Computed values

At the HSE06 level, TiSn₃Te₈ (P2/m) shows a calculated bandgap of 0.0 eV. At the HSE06 level, Ag2Cu2TiTe4 (I-42m) shows a calculated bandgap of 1.6 eV. At the revM06 level, Mg₂Zn₃Se₅ (R3m) (keeping the Mg₂Zn₃S₅ lattice) shows a calculated bandgap of 5.0 eV. According to r2SCAN+D4, La₄TeSe₃At₄ (Cm) has a calculated bandgap of 2.3 eV.